DFT results

Calculations on LaCu in R-3m with DFT (PBEsol) yield a calculated E_gap of 0.00 eV.
With hybrid DFT (HSE06), we obtain for ScLaRu2Sn2 in P4mm, #99 a calculated E_gap of 0.00 eV.
With DFT (r2SCAN), we obtain for B2AsN in P-4m2, #115 a calculated E_gap of 0.17 eV.
Calculations on SrN6 in Fddd with DFT (PBEsol) yield a calculated E_gap of 3.63 eV.
Calculations on CdZn2Se3 in P3m1, #156 (at 1.5 GPa) with PBEsol+D3(BJ) yield a calculated E_gap of 1.01 eV.
With r2SCAN+SOC, we obtain for ordered In0.75Al0.25P0.5As0.5 in C2, #5 a calculated E_gap of 1.10 eV.
With PBEsol+D3(BJ), we obtain for LaCuAl2Ga in I4mm, #107 (+1.5% biaxial strain in the (001) plane) a calculated E_gap of 0.00 eV.
Calculations on CrS2 (chromium disulfide) in Pa-3, #205 with HISS (remark: doubtful) yield a calculated E_gap of 0.42 eV.
Calculations on KGaGe in P63/mmc, #194 (on the lattice of KGaSi) with WC yield a calculated E_gap of 0.21 eV.
With hybrid DFT (HSE06), we obtain for Mg3Cu3S4Te2 in P3m1 (at 2 GPa) a calculated E_gap of 0.00 eV.
Calculations on Bi3AsTe6 in R3m, #160 with evGW0@r2SCAN yield a calculated E_gap of 0.59 eV.
Calculations on LaNiBi in F-43m, #216 with DFT-LDA yield a calculated E_gap of 0.38 eV.
Calculations on Ta2CrRu in Fm-3m, #225 with LAK yield a calculated E_gap of 0.00 eV.
Calculations on SnSi7 in Amm2 with hybrid DFT (HSE06) yield a calculated E_gap of 0.76 eV.
With hybrid DFT (HSE06), we obtain for SrAl2Se4 in I422 a calculated E_gap of 4.03 eV.
With HSEsol, we obtain for Mg2Rh2P in P4/mbm, #127 a calculated E_gap of 0.00 eV.